First-principles data

silicon carbide (SiC) (P6_3mc, hexagonal), stacking fault with Zhdanov notation (5,2) on (0001), 4H polytype, Zhdanov numbers counted towards the Si face, repeated every 48 Å by r²SCAN (remark: not checked against measurements) -> calculated band-gap shrinkage 0.565 eV, VBM shift relative to the perfect crystal 0.025 eV, conduction band minimum relative to that of the pristine bulk -0.540 eV
zinc(II) sulfide (ZnS) (F-43m, cubic), laterally shifted antiphase boundary on (110), after sliding sideways from the ideal structure, repeated every 31 Å by r²SCAN (remark: not checked against measurements; a shift away from the gap comes only from the repetition) -> calculated band-gap shrinkage 0.072 eV, VBM shift relative to the perfect crystal 0.097 eV, conduction band minimum relative to that of the pristine bulk 0.024 eV